With Buckingham (force field), we obtain for the (001) surface of TiO2 [Pnma] (4.5 Å film) a surface energy γ of 0.7 J/m^2. Measurements on TiO2 (rutile, P42/mnm) find a mean surface energy of 2.2 J/m² (surface enthalpy). With optB88-vdW, we obtain for a (111)-oriented surface of L12 Pt₃Zn (4.5 Å slab) (remark: doubtful: it includes the strain energy of another functional's geometry) a surface energy γ of 1.8 J/m^2. Calculations on a (112̄0)-oriented surface of CdZn₄Se₃Te₂ [#160] (8.3 Å slab) with PET-OMAD-S+D3(BJ) (machine-learned potential) yield a surface energy γ of 0.5 J/m^2. With optB88-vdW, we obtain for a (010)-oriented surface of WTiO₄ [#65] (6.9 Å slab) a surface energy γ of 1.1 J/m^2. With DFT (LDA), we obtain for a (010)-oriented surface of HZO [#7] (5.0 Å slab) (remark: doubtful: it includes the strain energy of another functional's geometry) a surface energy γ of 2.0 J/m^2. With DFT (LDA), we obtain for a (112̄0)-oriented surface of indium(III) sulfide [#148] (12.9 Å slab) a surface energy γ of 0.5 J/m^2. Calculations on a (101̄0)-oriented surface of Al₅GaAs₆ [#157] (12.1 Å slab) with DFT-PBE yield a surface energy γ of 0.6 J/m^2. With PBE+D3, we obtain for a (0001)-oriented surface of InGaO₃ [#148] (9.3 Å slab) (remark: doubtful: it includes the strain energy of another functional's geometry) a surface energy γ of 1.4 J/m^2. Calculations on the (001) surface of MnP-type PtGe [Pnma] (9.3 Å film) with PET-OMAD-S (machine-learned potential) yield a surface energy γ of 1.3 J/m^2. Calculations on the (001) surface of TiAu4 [I4/m] (7.9 Å film) with DFT-r2SCAN (remark: doubtful: it includes the strain energy of another functional's geometry) yield a surface energy γ of 1.5 J/m^2. Calculations on the (001) surface of Al [Fm-3m] (8.0 Å film) with MEAM (force field) yield a surface energy γ of 0.8 J/m^2. Experimentally, Al (Fm-3m) has a mean surface energy of 1.1 J/m² (300 K, approximate). With MACE-MPA-0 (machine-learned potential), we obtain for a (001)-oriented surface of nickel [#225] (7.0 Å slab) a surface energy γ of 3.2 J/m^2. Experiment gives Ni (Fm-3m) a mean surface energy of 1.73 J/m². With LAK, we obtain for a (100)-oriented surface of argutite (germania) (4.5 Å slab) (remark: doubtful: it includes the strain energy of another functional's geometry) a surface energy γ of 1.2 J/m^2. With PET-OMAD-S (machine-learned potential), we obtain for the (110) surface of ScInN2 [P4/mmm] (6.8 Å film) a surface energy γ of 1.1 J/m^2. With DFT-PBEsol, we obtain for a (111)-oriented surface of VZn₃ [#221] (8.7 Å slab) a surface energy γ of 2.0 J/m^2. With DFT-PBEsol, we obtain for the (111) surface of L12 Ni3Fe [Pm-3m] (6.0 Å film) a surface energy γ of 2.4 J/m^2.